First-principles data

Crystal, Space group, System, Functional, Remark, Substitution energy E_sub [eV]
YSc6N7 (yttrium scandium nitride), Immm, "S_{N} (site 4 of 4), substituted fraction x = 1/14", DFT (PBEsol), -, 0.54
Rh3Zn intermetallic, I4/mmm, "Li_{Zn}, substituted fraction x = 1/8", HSE06 hybrid DFT, doubtful: it includes the strain energy of another functional's geometry, 0.72
CaSnN2 (calcium tin nitride), I-42d, "C_{N}, substituted fraction x = 1/16", rSCAN, doubtful: it includes the strain energy of another functional's geometry, 3.33
beta-Li3TaO4, -, "Se_{O} (site 4 of 4), substituted fraction x = 1/16", DFT (PBEsol), -, 4.91
CaZnO2, Pnma, "Lu substituting for Ca, 1 in 8", DFT (PBEsol), -, -0.03
CsIF6, R-3, "O_{F}, substituted fraction x = 1/18", DFT (PBEsol), -, 2.45
Zr2NiSi2 (zirconium nickel silicide), C2/m, "Sb_{Si} (4-fold site), substituted fraction x = 1/12", BEEF-vdW, doubtful: it includes the strain energy of another functional's geometry, 1.33
WB, C2/c, "Cl substituting for B, 1 in 14", r2SCAN meta-GGA, -, 7.00
TaAlB (tantalum aluminum boride), C2/c, "C_{B}, substituted fraction x = 1/10", DFT (PBEsol), -, 1.73
CdSiP2 chalcopyrite, -, "Cu_{Si}, substituted fraction x = 1/10", SCAN+rVV10, doubtful: it includes the strain energy of another functional's geometry, 2.59
YScPd intermetallic, Pnma, "Co_{Pd}, substituted fraction x = 1/8", r2SCAN meta-GGA, -, 1.75
IrSn, P-3m1, "V substituting for Sn, 1 in 18", HSE06 hybrid DFT, -, 0.66
TaMo3Se7Te, P1, "P_{Se} (site 1 of 7), substituted fraction x = 1/14", PET-MAD-S 1.6 (machine-learned potential), doubtful: it includes the strain energy of another functional's geometry, 0.93
RuRh5Al6 intermetallic, Immm, "Ga_{Al} (next to 6 Rh and 2 Ru), substituted fraction x = 1/12", DFT (PBEsol), -, 0.74
Ba4SiCl4, C2/m, "La_{Ba} (next to 4 Cl and 2 Si), substituted fraction x = 1/12", SevenNet-l3i5 (machine-learned potential), doubtful: it relaxed to a cell whose proportions differ from the given one's by over 8%, -0.21
HfZn3Ga3 intermetallic, R-3m, "Cd_{Ga}, substituted fraction x = 1/12", r2SCAN meta-GGA, -, 0.81
Ca2MgZn3 intermetallic, P6_3/mmc, "Cd_{Mg}, substituted fraction x = 1/6", SG4, doubtful: it includes the strain energy of another functional's geometry, -0.40
Rh3NiAl4 intermetallic, P4/mmm, "Cu_{Rh} (14-fold site), substituted fraction x = 1/12", PET-OMat-S (machine-learned potential), -, 1.79
chalcopyrite-type ZnGeP2, -, "Co_{Zn}, substituted fraction x = 1/8", r2SCAN+rVV10, -, 0.74
Sc4S3 (scandium sulfide), Cmmm, "Te_{S} (site 1 of 2), substituted fraction x = 1/12", r2SCAN+D3(BJ), -, 2.50
Cu11Al intermetallic, P-62m, "Pd_{Cu} (site 4 of 4), substituted fraction x = 1/33", r2SCAN meta-GGA, -, -0.29
CaCuSb (calcium copper antimonide), P6_3/mmc, "Sr_{Ca}, substituted fraction x = 1/8", mBEEF, doubtful: it includes the strain energy of another functional's geometry, -0.07
Sc2ZnGa intermetallic, P4/mmm, "Li_{Ga}, substituted fraction x = 1/8", DFT (PBEsol), -, 1.42
Li2SiO3, Cmc2_1, "B_{Si}, substituted fraction x = 1/6", PET-OMat-S+D3(BJ) (machine-learned potential), -, 3.31
InGeGaTe3, P3m1, "Si_{Ga}, substituted fraction x = 1/4", PBEsol+SOC, doubtful, 0.71
Fe2Si (iron silicide), P-3m1, "Bi_{Si}, substituted fraction x = 1/12", HSE06 hybrid DFT, doubtful: it includes the strain energy of another functional's geometry, 0.95
LiNbO3-type ZnSnO3, R3c, "Ag_{Sn}, substituted fraction x = 1/8", HSE06 hybrid DFT, "doubtful: the run may have ended in a false, metastable or unconverged electronic or spin state", 8.05
Ti3TaC2 (titanium tantalum carbide), P6_3/mmc, "F_{C}, substituted fraction x = 1/16", r2SCAN meta-GGA, -, -2.30
Cu2GaAlSe4, I-42m, "Cd substituting for Al, 1 in 5", r2SCAN+D3(BJ)-ATM, -, 1.07
fcc Ag, -, "In_{Ag}, substituted fraction x = 1/27", DFT-LDA, doubtful: it includes the strain energy of another functional's geometry, -0.18
Cu2RhSe4 (copper rhodium selenide), P2/m, "Br_{Se} (next to 2 Cu and 2 Rh), substituted fraction x = 1/16", DFT (PBEsol), -, 0.10
AgGa2AsSe2, I-4m2, "Sn_{Ga}, substituted fraction x = 1/10", r2SCAN+D3(BJ), -, 1.33